formula; method; remark; length of the breaking Ru-C bond in the transition state [Å]; absolute value of the transition-state imaginary frequency, frozen slab [1/cm]; net QTAIM charge on the adsorbate in the transition state [e]; ΔZPE‡ (forward) [eV]
reaction Ru(EtCp)2* → Ru(EtCp)* + (EtCp)* on Ru(10-11); rev-vdW-DF2; the saddle is mainly another motion than the bond's breaking; 2.20; 76; -0.17; -0.09